Computed values

formula; case; method; average nearest-neighbor outward relaxation at the defect site [Å]; max. displacement of host atoms [Å]
zinc-blende cadmium oxide; neutral missing Cd atom (v(Cd)), periodic cell with 32 atoms; PBE; 0.266; 0.266